{"compound": "tetragonal TaNbC₂", "space_group": "#123", "system": "+1.5% uniaxial strain along [110]", "method": "PET-OMat-S (machine-learned potential)", "volume [Å³ per atom]": 11.4}
{"compound": "Nb2WVO8", "space_group": "Pmmm", "method": "r²SCAN", "remark": "doubtful: it includes the strain energy of another functional's geometry", "E_f [eV per atom]": -2.48}
{"compound": "CoCu", "space_group": "R-3m", "method": "SevenNet-l3i5 (machine-learned potential)", "G_Hill [GPa]": 69.98, "Young's modulus (Voigt–Reuss–Hill average) [GPa]": 188.1, "energy relative to the P2/m phase [meV/atom]": 28.14, "Poisson's ratio from the Hill-averaged bulk and shear moduli": 0.344, "longitudinal sound velocity vl (polycrystalline) [km/s]": 5.763, "polycrystalline shear wave velocity [km/s]": 2.809}
{"compound": "TaSbO5", "space_group": "Pm", "system": "+3.6% uniaxial strain along [010], other dimensions held", "method": "PBEsol", "axial stress under uniaxial loading (tensile positive) [GPa]": 18.00}
{"compound": "tetragonal Mn₃Ga", "method": "LDA", "remark": "doubtful", "E_f [eV per atom]": -0.01}
{"compound": "W2Mo3", "space_group": "Fmmm", "method": "rVV10", "electronic DOS in a window of about ±0.2 eV centered on the Fermi energy [states/eV per atom]": 0.550}
{"compound": "BSb", "system": "2D slab", "method": "HSE06", "EA [eV]": 4.17}
{"compound": "orthorhombic YNbO₄", "space_group": "#65", "system": "at 4.5 GPa", "method": "PBEsol", "cell length a [Å]": 6.841, "unit-cell edge length b [Å]": 7.008, "c [Å]": 3.199, "ρ [g/cm^3]": 5.322, "average nearest-neighbor distance [Å]": 2.006, "minimum first-shell coordination distance d_min of O [Å]": 1.927, "experimental value": "YNbO4 (C2/c) at ambient pressure: density = 5.52 g/cm³"}
{"compound": "trigonal Zr₄Sn₂CN", "space_group": "#164", "method": "PBEsol", "E_f [eV per atom]": -1.10}
{"compound": "WTe₂", "system": "2D slab, +1% biaxial strain in its plane", "method": "r²SCAN", "valence band maximum below the vacuum level [eV]": 4.92}
{"compound": "orthorhombic HfTi₃O₈", "space_group": "#65", "system": "-1.5% uniaxial strain along [010]", "method": "PBE", "volume [Å³ per atom]": 11.0}
{"compound": "cubic SrSe", "space_group": "#225", "method": "PBEsol", "calculated Eg^dir [eV]": 2.565, "experimental value": "smallest direct gap = 4.47 eV (NaCl type, single crystal, 2 K, direct gap at X point)"}
{"compound": "orthorhombic ZrTi₃Si₄", "space_group": "#26", "system": "Pmc21 order with 40% unlike pairs", "method": "PBE", "remark": "doubtful: it includes the strain energy of another functional's geometry", "energy relative to the ordered P21/m structure [meV/atom]": -1.991}
{"compound": "monoclinic LaScCu₂O₄", "space_group": "#12", "system": "on the lattice of LaYCu2O4", "method": "PBE", "average nearest-neighbor distance [Å]": 1.966, "average distance from the Sc site to its 6 nearest neighbors [Å]": 2.252}
{"compound": "monoclinic MoSeTe", "space_group": "#6", "system": "+1.5% uniaxial strain along [001]", "method": "revTPSS", "calculated Eg^dir [eV]": 0.860}
{"compound": "orthorhombic GeSiO₄", "space_group": "#20", "method": "HSE06@PBE", "calculated band-gap energy [eV]": 5.94}
{"compound": "cubic LiCrRu₂", "space_group": "#225", "system": "+0.5% biaxial strain in the (001) plane", "method": "PET-MAD-S 1.6 (machine-learned potential)", "strain-induced change in total energy [meV/atom]": 0.718, "half-trace of the in-plane stress tensor (compression negative) [GPa]": 1.959}
{"compound": "WMoS2Se2", "system": "sheet, +0.8% uniaxial strain along a shortest lattice vector", "method": "PBE", "in-plane lateral strain [%]": -0.175}
{"compound": "monoclinic LaCuSTe", "space_group": "#14", "system": "+1.5% biaxial strain in the (010) plane", "method": "HSEsol", "calculated band-gap energy [eV]": 1.02}
{"compound": "GeVCSn", "space_group": "P3m1", "method": "PBEsol", "net magnetic moment μ [μ_B/atom]": 0.32}
{"compound": "tetragonal SrAgSF", "space_group": "#129", "system": "-3.6% uniaxial strain along [001]", "method": "PBEsol", "remark": "doubtful", "average electronic part of the relative permittivity": 5.379, "long-wavelength refractive index n∞ averaged over polarisation directions": 2.319}
{"compound": "orthorhombic TaWTi₂Si₄", "space_group": "#25", "system": "-2% biaxial strain in the (100) plane", "method": "PBEsol", "longest Ti bond length in the first coordination shell [Å]": 3.090, "strain component in the direction normal to (100) [%]": 2.820}
{"compound": "cubic LaCoO₃", "method": "PBEsol", "remark": "doubtful", "net magnetic moment μ [μ_B/atom]": 0.33, "experimental value": "LaCoO3 (perovskite, pseudocubic): saturation moment per atom = 0.7 μB (10 K, per Co, at 25 kOe in plane; epitaxial film, tensile-strained on SrTiO3/Si(100), SQUID magnetometry)"}
{"compound": "CuAu-ordered AlInAs₂", "space_group": "#115", "method": "PBE", "volume [Å³ per atom]": 26.5}
{"compound": "CuAu-ordered Ga2AsSb", "space_group": "P-4m2", "system": "-2.4% biaxial strain in the (001) plane", "method": "LDA", "strain-induced change in total energy [meV/atom]": 9.796, "half-trace of the in-plane stress tensor (compression negative) [GPa]": -2.708}
{"compound": "PdNiGe2", "space_group": "Pmc21", "system": "-4.5% biaxial strain in the (001) plane", "method": "PBEsol", "electronic DOS in a window of about ±0.2 eV centered on the Fermi energy [states/eV per atom]": 0.275, "strain-induced change in total energy [meV/atom]": 29.77, "half-trace of the in-plane stress tensor (compression negative) [GPa]": -7.612}
{"compound": "orthorhombic BiSbS₂I₂", "space_group": "#31", "system": "+1.5% uniaxial strain along [100]", "method": "PBE+D3(BJ)", "cell length a [Å]": 4.162, "unit-cell edge length b [Å]": 8.416, "c [Å]": 10.10, "ρ [g/cm^3]": 6.090, "average nearest-neighbor distance [Å]": 2.770, "minimum first-shell coordination distance d_min of Bi [Å]": 2.640}
{"compound": "orthorhombic Nb₂WCrN₄", "space_group": "#38", "method": "PET-OMat-S (machine-learned potential)", "compression modulus [GPa]": 312}
{"compound": "tetragonal HgPbSe₂", "space_group": "#123", "system": "on the lattice of HgPbS2", "method": "vdW-DF2", "remark": "without LO-TO splitting", "highest-frequency Γ mode without LO–TO splitting [1/cm]": 137}
{"compound": "cubic Cd₄Te₃Se", "space_group": "#215", "method": "r²SCAN", "E_f [eV per atom]": -0.60}
{"compound": "cubic In₂O", "space_group": "#224", "method": "PBE", "wavenumber of the lowest-lying optical phonon at the Brillouin zone centre (negative if imaginary) [1/cm]": -89.16}
{"compound": "trigonal Si₂GeSn", "space_group": "#156", "system": "+1.6% biaxial strain in the (11-20) plane", "method": "PBEsol", "volume [Å³ per atom]": 24.2}